DFT results

[vdW-DF2] trigonal ordered ZnS0.5Te0.5(11-20) slab [P3m1], 8.1 Å film: surface energy = 0.25 J/m2
[PBE] chalcopyrite CdGeAs2(110) slab [I-42d], 8.6 Å film: surface energy = 0.46 J/m2
[PBE] orthorhombic ordered GaP0.5As0.5(110) slab [Pmc21], 3.4 Å film: surface energy = 0.43 J/m2
[EAM (force field)] trigonal CoNi2(0001) slab [P-3m1], 6.0 Å film: surface energy = 2.76 J/m2
[PBEsol] Mg2HgZnSe4 [Cm], (010) surface, 10.5 Å film: surface energy = 0.34 J/m2
[PBE] W2Mo5 [C2/m], (110) surface, 4.3 Å film: surface energy = 3.00 J/m2
[LDA] C54 TiSi2(100) slab, 4.8 Å film (remark: doubtful: it includes the strain energy of another functional's geometry): surface energy = 2.24 J/m2
[PBEsol] monoclinic Cu2SnS3(010) slab [Cc], 11.4 Å film: surface energy = 0.52 J/m2